DFT results

HSE06 on r2SCAN geometries predicts that an O atom (bonded to 1 In, 1 Ga and 2 Zn; 2.90 Å from the defect) (the lower in coupling of 2 such) at interstitial H (charge -1; as H on metal; nearest metals Zn at 1.7 Å, Zn at 1.7 Å, Zn at 2.6 Å, Zn at 2.8 Å and Zn at 3.3 Å) in InGaZnO₄ in the amorphous phase (remark: such values missed their lab check; a learned potential made the glass; usually not the lowest form at this charge; includes a lasting rearrangement of the glass) has a ¹⁷O quadrupolar coupling constant C_Q of -2.46 MHz.